Simulation summary

We ran DFT-r2SCAN on orthorhombic Sr3Pd2Au2Ge4 (strontium palladium gold germanide) (space group #71) and found that its total DOS at the Fermi energy calculated with SOC is 0.53 per eV per atom.
When tetragonal SrCoNiAs2 (strontium cobalt nickel arsenide) (space group #119) is calculated with DFT-r2SCAN, the local magnetic moment on Co is 1.37 μ_B and the local magnetic moment on Ni is 0.30 μ_B.
When monoclinic BaZn3Ge2 (barium zinc germanide) (space group #12) is calculated with DFT-r2SCAN, the average Bader volume of Ba is 27.1 Å^3, the average Bader volume of Zn is 16.2 Å^3 and the average Bader volume of Ge is 25.0 Å^3.
When rhombohedral Mn3Sn2Se2 (manganese tin selenide) (space group #166) is calculated with DFT-r2SCAN, the product of resistivity and electron mean free path along the least favourable axis is 28.6 ×10⁻¹⁶ Ω m² and the spin polarization of the current is 30 %.
We ran DFT-r2SCAN on orthorhombic HfZr2NiCu2Al3 (space group #38) and found that its total DOS at the Fermi energy calculated with SOC is 0.45 per eV per atom and its cohesive energy including spin-orbit coupling is 5.04 eV atom⁻¹.
When Ni2Rh3Pt4 (space group C2/m) is calculated with DFT-r2SCAN, the 3d orbital population per Ni atom (occupied states) is 8.7, the mean energy of the filled nickel 3d states measured from the Fermi level is -2.09 eV, the 4d orbital population per Rh atom (occupied states) is 8.2, the mean energy of the filled rhodium 4d states measured from the Fermi level is -2.86 eV, the 5d orbital population per Pt atom (occupied states) is 8.9 and the mean energy of the filled platinum 5d states measured from the Fermi level is -3.76 eV.
When orthorhombic YAu2Si (yttrium gold silicide) (space group #63) is calculated with DFT-r2SCAN, the volume per atom is 19.0 Å3/atom.
When tetragonal LuNiOsSi2 (lutetium nickel osmium silicide) (space group #119) is calculated with DFT-r2SCAN, the R at λ = 450 nm is 39 %, the R at λ = 550 nm is 55 %, the R at λ = 633 nm is 58 % and the R at λ = 650 nm is 59 %.
We ran DFT-r2SCAN on cubic intermetallic ZrCoCuIn (space group #216) and found that its largest spin magnetic moment in an atom-centered sphere is 1.61 μ_B.
When PdPt2Au9 (space group P4/mmm) is calculated with DFT-r2SCAN, the volume per atom is 16.9 Å3/atom.
When the 237Np Mössbauer spectrum of CsNpF6 (space group R-3) is calculated with DFT-r2SCAN, the Np Mössbauer isomer shift with respect to NpAl2 is -39 mm/s.
When orthorhombic CaAcSnN3 (calcium actinium tin nitride) (space group #59) is calculated with DFT-r2SCAN, the DOS effective mass md* of the conduction band is 0.28 mₑ, the effective density of states at the conduction band edge at room temperature is 3.7e+18 per cm³, the energy of the next conduction band above the lowest one is 0.60 eV, the hole effective mass mp* is 0.69 mₑ, the mdh* is 1.7 mₑ and the effective valence band density of states (300 K) is 5.4e+19 per cm³.
We ran DFT-HSE06 on orthorhombic CrNiAs2 (chromium nickel arsenide) (space group #58) and found that its computed Eg is 0.00 eV.
When monoclinic intermetallic HfMn2Pt8 (space group #12) is calculated with DFT-r2SCAN, the closest Mn–Pt contact distance is 2.70 angstrom and the closest Hf–Pt contact distance is 2.78 angstrom.
We ran DFT-r2SCAN on cubic intermetallic NbPtCuZn (space group #216) and found that its computed Eg is 0.00 eV.
We ran DFT-r2SCAN on tetragonal intermetallic YPd6Cu (space group #123) and found that its bulk elastic modulus is 153 GPa.
We ran DFT-r2SCAN on tetragonal intermetallic La2Pt4ZnGa3 (space group #115) and found that its absorption cross section per particle volume (C_abs/V) for a small sphere immersed in water, 400 to 700 nm is 21 μm²/μm³ and its absorption cross section per particle volume (C_abs/V) for a small sphere immersed in water, 700 to 1350 nm is 5.8 μm²/μm³.
When monoclinic intermetallic Ca2PaRh2 (space group #15) is calculated with DFT-r2SCAN, the ε2^inter(0.5 eV) is 38, the ε2^inter(0.75 eV) is 26, the ε2^inter(1 eV) is 26, the ε2^inter(1.25 eV) is 25, the ε2^inter(1.5 eV) is 21 and the ε2^inter(2 eV) is 15.
We ran DFT-r2SCAN on orthorhombic intermetallic TaVNi (space group #74) and found that its product of resistivity and electron mean free path along the least favourable axis is 16.0 ×10⁻¹⁶ Ω m² and its spin polarization of the current is -7 %.
We ran r2SCAN+rVV10 on tetragonal SrAc2Se4 (strontium actinium selenide) (space group #122) and found that its computed lowest direct bandgap including spin-orbit interaction is 2.40 eV.
We ran DFT-r2SCAN on the 155Gd Mössbauer spectrum of alpha-Gd and found that its isomer shift δ at the Gd site referred to a source embedded in SmPd3 is 0.03 mm/s, its Gd Mössbauer quadrupole coupling constant e²qQ is 0.67 mm/s, its Vzz(Gd) is 1.52 ×10²¹ V/m² and its EFG asymmetry parameter η at the Gd site is 0.00.
When monoclinic Rb2PuI2Br4 (space group #12) is calculated with r2SCAN+U, the band center ε_5p − E_VBM of occupied I states is -0.80 eV, the 4p orbital population per Br atom (occupied states) is 5.4 and the band center ε_4p − E_VBM of occupied Br states is -1.50 eV.
When YNiIn2 (space group Cmcm) is calculated with DFT-r2SCAN, the rigidity modulus is 46.5 GPa, the Young's modulus (Y) is 119 GPa, the Poisson ratio is 0.28, the ρ_calc is 7.61 g/cm³, the bulk modulus of elasticity is 88.6 GPa and the universal anisotropy is 0.82.
When TaW6Mo5 (space group Immm) is calculated with DFT-r2SCAN, the bare conduction-electron plasma energy Ep is 6.24 eV, the unscreened plasma energy (minimum over polarisation directions) is 5.94 eV, the lowest plasmon energy is 15.51 eV, the solar absorptivity of the opaque material is 36 %, the visible light transmittance of a 10 nm film is 17 % and the hyperbolic bandwidth is 0.00 eV.
We ran DFT-r2SCAN on VAgSb (space group P4/nmm) and found that its plasma energy ħω_p is 3.48 eV, its root-mean-square Fermi velocity is 4.63 ×10⁵ m/s, its figure of merit ρ0λ is 21.9 ×10⁻¹⁶ Ω m², its ωp,min is 0.85 eV, its maximum Drude plasma frequency is 4.22 eV and its ρ × λ (best axis) is 15.0 ×10⁻¹⁶ Ω m².
We ran DFT-r2SCAN on trigonal intermetallic Ni2Ir (space group #164) and found that its Vzz(Ni) is 1.04 ×10²¹ V/m², its EFG asymmetry parameter η at the Ni site is 0.00, its magnitude of e²qQ/h at the Ni site is 4.08 MHz and its highest pure quadrupole resonance frequency of nickel is 2.04 MHz.
When trigonal BaAl2Si2O8 (space group #164) is calculated with DFT-r2SCAN, the 5p orbital population per Ba atom (occupied states) is 6.0, the band center ε_5p − E_VBM of occupied Ba states is -10.87 eV, the 3p orbital population per Al atom (occupied states) is 0.7, the band center ε_3p − E_VBM of occupied Al states is -3.46 eV, the 3p orbital population per Si atom (occupied states) is 0.9 and the band center ε_3p − E_VBM of occupied Si states is -3.89 eV.
When orthorhombic La2OSBr2 (space group #26) is calculated with r2SCAN+rVV10, the mdh* is 3.8 mₑ, the effective valence band density of states (300 K) is 1.9e+20 per cm³ and the VB1–VB2 splitting is 0.05 eV.
When cubic ZrGeF6 (space group #225) is calculated with DFT-HSE06, the computed Eg is 5.87 eV.
When tetragonal Cs5P2I (space group #140) is calculated with r2SCAN+rVV10 shifted to the HSE06 gap, the static refractive index n(0) is 2.34, the electronic contribution to the dielectric constant is 5.49, the index of refraction at 589 nm is 2.60, the birefringence in the long-wavelength limit is 0.100, the birefringence at 589 nm is 0.069 and the absorption threshold for vertical transitions at α = 1 μm⁻¹ is 1.11 eV.
When hexagonal ordered PtSb0.75As0.25 (space group #187) is calculated with DFT-r2SCAN, the product of resistivity and electron mean free path along the least favourable axis is 14.2 ×10⁻¹⁶ Ω m².
We ran DFT-r2SCAN on monoclinic Ta2Te (tantalum telluride) (space group #12) and found that its CIE L* is 76, its a* value is 1, its yellowness (b*) is 2 and its colour coordinate C* (CIELAB) is 2.